Simulation summary

[rev-vdW-DF2] amorphous SiO2 with 4.1 OH/nm², band of the twist of CH2 bonded to C and N (mixed with the wag of CH2 bonded to C and N; one mode per cell) at the reacting site after the step O-H* + (O)2Hf(NEtMe)2* → (O)3Hf(NEtMe)* + HNEtMe (earlier: Hf(NEtMe)4 binds at O-H and loses NEtMe as HNEtMe, then the grafted group loses NEtMe as HNEtMe to another O-H), A_cell = 1.5 nm² (remark: not checked against measurements; one small patch, and a learned potential made the glass; the product may have lower forms): out-of-plane IR intensity per cell = 1.5 km/mol